We ran r2SCAN molecular dynamics on the recoil ejection of Br from the surface of a-HfO2 with 6.7 OH per nm², modified by swapping OH for Br at 3.3 per nm² (outward normal impulse on the bromine atom, bound to the surface via 2 hafnium neighbors and recessed 2.00 Å from the highest atom, recoil energy 6.526 eV, one trajectory in a 1.19 nm² cell at 0 K) (remark: a learned potential made the glass) and found that its perpendicular kinetic energy E_⊥ of Br at 13.3 fs is 5.84 eV, its perpendicular kinetic energy E_⊥ of Br at 26.8 fs is 4.83 eV, its perpendicular kinetic energy E_⊥ of Br at 43.3 fs is 3.85 eV, its perpendicular kinetic energy E_⊥ of Br at 59.8 fs is 3.15 eV, its perpendicular kinetic energy E_⊥ of Br at 79.3 fs is 2.57 eV and its perpendicular kinetic energy E_⊥ of Br at 100.3 fs is 2.15 eV.